First-principles data

At the r²SCAN+rVV10 level, BiAu<sub>2</sub>Sb<sub>3</sub> (space group R-3, rhombohedral) shows a DOS at the Fermi level (SOC included) of 0.45 per eV per atom.

At the r²SCAN level, SrAu9Al2 (space group I41/amd) shows a real permittivity ε′ at 633 nm of -17 and an ε″(633 nm) of 8.3.

At the r²SCAN+rVV10 level, Sr<sub>6</sub>Sb<sub>2</sub>ON (space group Fm-3m, cubic) shows a single-crystal elastic constant C11 of 98.2 GPa, a single-crystal elastic constant C12 of 29.6 GPa and a single-crystal elastic constant C44 of 39.1 GPa.

At the r²SCAN level, Sc2Si (space group Pnma) shows a net magnetization of 0.61 μ_B/atom.

According to r²SCAN+rVV10, Sn<sub>4</sub>Sb<sub>3</sub>Se (space group Cmmm, orthorhombic) has a plasma frequency of 6.44 eV, a root mean square (RMS) electron velocity on the Fermi surface of 11.6 ×10⁵ m/s, a resistivity–mean free path product (ρλ) of 14.2 ×10⁻¹⁶ Ω m², a lowest plasma frequency ω<sub>p</sub> of 6.24 eV, a maximum plasma energy ħω_p of 6.80 eV and a resistivity–mean free path product along the best axis of 13.6 ×10⁻¹⁶ Ω m².

At the r²SCAN+U+rVV10 level, CrAg<sub>2</sub>Rb<sub>3</sub>Cl<sub>9</sub> (space group P-3m1, trigonal) shows a shortest Cr–Cl distance of 2.37 Å, a shortest Ag–Cl distance of 2.53 Å and a shortest Rb–Cl distance of 3.52 Å.

At the r²SCAN+rVV10 level, NiLaI (space group P-3m1, trigonal) shows a smallest nickel–nickel separation d<sub>min</sub> of 2.44 Å, a shortest La–Ni distance of 2.94 Å and a shortest La–I distance of 3.30 Å.

According to r²SCAN+rVV10, TmPm<sub>2</sub>Cs<sub>3</sub>Te<sub>6</sub> (space group C2/m, monoclinic) has an average volume per atom of 39.6 A^3/atom.

According to r²SCAN, Au<sub>3</sub>PdBa<sub>3</sub> (space group Imm2, orthorhombic) has an electric field gradient V<sub>zz</sub> at Pd of 9.49 ×10²¹ V/m², a η<sub>Q</sub>(Pd) of 0.18, a Pd quadrupolar coupling constant C<sub>Q</sub> (absolute value) of 151 MHz and a highest zero-field quadrupole resonance frequency of the Pd nuclei of 45.1 MHz.

At the r²SCAN level, PdAcAs (space group P6<sub>3</sub>/mmc, hexagonal) shows a shortest Pd–As distance of 2.59 Å and a shortest Ac–As distance of 3.32 Å.

According to r²SCAN, GaMnCuS<sub>3</sub> (space group Cm, monoclinic) has a B/G of 2.69, a longitudinal sound velocity v<sub>L</sub> of 5.28 km s⁻¹, a transverse elastic wave velocity v<sub>t</sub> of 2.63 km s⁻¹, an average elastic wave velocity v<sub>m</sub> of 2.95 km s⁻¹, a Debye temperature of 327 K and a minimum lattice thermal conductivity of 0.81 W/m-K.

At the r²SCAN level, Sn<sub>3</sub>Ho<sub>2</sub>Pb<sub>3</sub>S<sub>12</sub> (space group Pmc2<sub>1</sub>, orthorhombic) shows a mean atoms-in-molecules (AIM) basin volume for Pb of 23.3 Å³, a mean atoms-in-molecules (AIM) basin volume for Ho of 15.4 Å³, a mean atoms-in-molecules (AIM) basin volume for Sn of 15.2 Å³ and a mean atoms-in-molecules (AIM) basin volume for S of 26.2 Å³.